Computed values

Compound; Space group; System; experimental value; Theory; Remark; Result
GaO3Y; R-3; temperature: 300, mass of: Ga, mass: 50.9; -; Boltzmann equation in PET-MAD, on a structure that the potential relaxed and DFT didn't, with Ga's mass set to 50.9; -; "average lattice thermal conductivity at 300 K from the Boltzmann transport equation (machine-learned potential, mass of one element changed) 5.75 W m⁻¹ K⁻¹; κ_L along the highest-κ_L direction with one element's mass modified (BTE, MLIP, 300 K) 5.82 W m⁻¹ K⁻¹; lattice thermal conductivity along the least conductive direction at 300 K (BTE, machine-learned potential, atomic mass of one element changed) 5.62 W m⁻¹ K⁻¹; lattice thermal conductivity anisotropy ratio κ_max/κ_min at 300 K (BTE, machine-learned potential, one element's mass changed) 1.04; average isotopically pure lattice thermal conductivity at 300 K (BTE, machine-learning potential, atomic mass of one element changed) 5.76 W m⁻¹ K⁻¹; average fractional linewidth Γ/ω at T = 300 K from the ML-potential phonon BTE with a fictitious mass for one atomic species 3.20 %"
Bi2CoCrO6; R3; -; -; r2SCAN+U; -; atomic volume 11.6 Å^3/atom
Be2Nb2O7; P-1; temperature: 300; -; r2SCAN meta-GGA; -; c-axis lattice thermal conductivity at 300 K from the Boltzmann transport equation with r2SCAN 9.69 W m⁻¹ K⁻¹
C4Cr3Tc2; R3m; -; -; r2SCAN meta-GGA; -; "elastic shear modulus 236 GPa; E-modulus 578 GPa"
orthorhombic barium orthosilicate; -; temperature: 300; -; HSE06 hybrid DFT; -; BTE-predicted c-direction phonon thermal conductivity κ_ph at 300 K in HSE06 0.75 W m⁻¹ K⁻¹
GaNiZn; Cmcm; -; -; r2SCAN meta-GGA; -; "density ρ 8.40 g/cc; cohesive energy 3.16 eV/atom; density of states at the Fermi level 0.366 per eV per atom"
zirconium nitride (ZrN); P6_3/mmc; -; ZrN (fcc metal lattice, Fm-3m): formation enthalpy -365.3 kJ/mol (298 K); r2SCAN meta-GGA; -; formation enthalpy -1.95 eV/atom
Al2BeO6Si; Pnma; -; -; HSE06 hybrid DFT; -; computed minimum direct band gap 7.93 eV
platinum digermanide (PtGe2); Pnnm; -; -; r2SCAN meta-GGA; -; "rms Fermi velocity 6.06 10⁵ m/s; unscreened plasma frequency along a 5.00 eV; plasma frequency along the b axis 3.91 eV; ω_p (E ∥ c) 3.91 eV"
AsF3SnSr2; P3m1; -; -; rev-vdW-DF2; -; "density ρ 4.60 g/cc; energy relative to the most stable decomposition products 65 meV atom⁻¹"
Li2YAlS4; I-42m; -; -; r2SCAN meta-GGA; -; incompressibility 52 GPa
Hg2Ni3WO8; P4332; -; -; r2SCAN+U; the magnetic order is undecided; "largest local moment 1.68 Bohr magnetons; volume magnetization μ_0M 0.14 T; energy advantage of parallel spin alignment over the best alternative arrangement 0.0 meV per magnetic atom"